Calculated properties

optB86b-vdW on r²SCAN geometries predicts that a substitutional Mo atom in Ir (Fm$\bar{3}$m) (remark: not checked against measurements) has an impurity formation energy of Mo with μ_Mo = E$_{bulk}$(Mo) of -1.28 eV.
rev-vdW-DF2 on r²SCAN+rVV10 geometries predicts that one HF molecule in amorphous SiO$_2$ (densified) (at one cell's lowest site, centred 2.82 Å from the nearest atom of the undisturbed glass, closest contact H to O 1.80 Å) (remark: not checked against measurements; the glass is a bond-switching model) has an E(host + dissolved gas) − E(host) − E(free gas) of -0.45 eV.
DFT (r2SCAN) predicts that interstitial Cl in W (Im-3m) (most stable site, Cl next to 4 W, Cl taken from HCl with release of H2) (remark: not checked against measurements) has an energy of solution ΔE$_{sol}$ (ZPE not included) of 9.36 eV and an E$_{sol}$ (with ZPE) of 9.40 eV.
r²SCAN on r²SCAN+rVV10 geometries gives one H2 molecule in BSG oxide with a 4:15 B-to-Si atomic ratio (simulation cell Si$_{30}$B$_8$O$_{72}$) (at one cell's lowest site, centred 3.18 Å from the nearest atom of the undisturbed glass, closest contact H to O 2.86 Å) (remark: not checked against measurements; the glass is a bond-switching model) an E(host + dissolved gas) − E(host) − E(free gas) of -0.06 eV.
PBEsol on r²SCAN geometries predicts that Pd on Sc's site in Al3Sc (Pm-3m) (rich limits set by the pure elements or spontaneous vacancies, ignoring other compounds) (remark: not checked against measurements) has a solution energy of Pd under Al-rich conditions, relative to bulk Pd of -0.65 eV and a solution energy of Pd under Sc-rich conditions, relative to bulk Pd of 1.24 eV.
r²SCAN+rVV10 on r²SCAN geometries gives an extra Sr atom in fluorosilicate glass (SiOF) with 7% F (charge +2, Fermi level at mid-gap, mean over cells' lowest sites) (remark: not checked against measurements; the glass is a bond-switching model) an E$_{sol}$ vs. bulk Sr of -2.67 eV and an insertion energy relative to an isolated Sr atom of -4.64 eV.
r²SCAN on r²SCAN+rVV10 geometries gives one Cl2 molecule in organosilicate glass (SiCOH) with 25% of its bridges as Si-CH$_2$-Si (Si$_{32}$C$_{16}$O$_{48}$H$_{32}$ model) (at one cell's lowest site, centred 3.21 Å from the nearest atom of the undisturbed glass, closest contact Cl to O 2.70 Å) (remark: not checked against measurements; the glass is a bond-switching model; for the intact gas, which may also react with the glass) an E(host + dissolved gas) − E(host) − E(free gas) of -0.26 eV.
HSE06 on r²SCAN geometries predicts that a single interstitial Ga atom in a-AlN (charge +1, Fermi level at mid-gap, mean over cells' lowest sites) (remark: not checked against measurements; a learned potential made the glass) has an insertion energy relative to an isolated Ga atom of -1.75 eV.
DFT (r2SCAN) predicts that interstitial O in Pd2Si (P-62m) (most stable site, O next to 2 Si, host Si displaced off the lattice sites, O taken from O2 gas) (remark: not checked against measurements) has an energy of solution ΔE$_{sol}$ (ZPE not included) of -0.58 eV and an E$_{sol}$ (with ZPE) of -0.56 eV.
PBEsol on r²SCAN geometries gives an extra Ru atom in silicon-rich hydrogenated amorphous silicon nitride (SiN:H) with 13% H (charge -1, Fermi level at mid-gap, mean over cells' lowest sites) (remark: not checked against measurements; the glass is a bond-switching model) an E$_{sol}$ vs. bulk Ru of 1.35 eV and an insertion energy relative to an isolated Ru atom of -6.42 eV.
PBEsol on r²SCAN geometries predicts that a Co dopant on a Mo site in MoP (P$\bar{6}$m2) (rich limits set by the pure elements or spontaneous vacancies, ignoring other compounds) (remark: not checked against measurements) has a solution energy of Co under Mo-rich conditions, relative to bulk Co of 1.53 eV and a solution energy of Co under P-rich conditions, relative to bulk Co of 0.01 eV.
r²SCAN+rVV10 on rescaled r²SCAN geometries gives an O interstitial defect in CuAl$_2$ (I4/mcm) (most stable site, O next to 4 Al, O taken from H2O with release of H2) (remark: not checked against measurements) an energy of solution ΔE$_{sol}$ (ZPE not included) of -1.63 eV and a ZPE-corrected solution energy (ZPE from r2SCAN) of -1.86 eV.
r²SCAN+rVV10 predicts that one He atom in organosilicate glass (SiCOH) with one methyl group to each Si (modelled as Si22C22O33H66) (at one cell's lowest site, centred 2.59 Å from the nearest atom of the undisturbed glass, closest contact He to H 2.67 Å) (remark: not checked against measurements; the glass is a bond-switching model) has an E(host + dissolved gas) − E(host) − E(free gas) of -0.03 eV and a solution-energy zero-point correction ΔE$_{ZPE}$ of 0.02 eV.
DFT (r2SCAN) predicts that interstitial Ag in WC (P-6m2) (remark: not checked against measurements; it pushes an atom of C off its site) has an impurity formation energy of Ag with μ_Ag = E$_{bulk}$(Ag) of 13.86 eV.
DD-PBE0 on r²SCAN geometries gives an added ruthenium atom in sp²-hybridized amorphous BN (charge +1, Fermi level at mid-gap, mean over cells' lowest sites) (remark: not checked against measurements; the glass is a bond-switching model; the glass settled further in some cells; this method may prefer other sites) an insertion energy relative to an isolated Ru atom of -3.28 eV.
RPBE on r²SCAN geometries gives a Si dopant on a N site in HfN (Fm$\bar{3}$m) (remark: not checked against measurements) a solution energy of Si relative to bulk Si and N$_2$ of 4.99 eV.